| crystal | symmetry | case | theory | remark | result |
|---|---|---|---|---|---|
| W8Ge2GaSi13 | I4mm | close pair | rev-vdW-DF2 | - | DOS near EF (about ±0.4 eV) 0.205 states/eV per atom |
| Fe2P2O7 | P21/c | - | r²SCAN | - | maximum local spin moment 3.514 μ_B |
| rhombohedral SmOF | - | (0001) face, 6.4 Å film | GGA-PBEsol | - | mean nearest-neighbour (NN) spacing 2.344 Å; z_max − z_min of the slab's atomic positions 4.623 Å; minimum interatomic distance 2.310 Å |
| GaAlHg4Cu10 | Cmmm | - | LDA+SOC | doubtful: the cell and its end members may not have kept one structure | mixing energy relative to Cu5Hg2Al and Cu5Hg2Ga in the I4/mmm structure 0.078 meV per atom |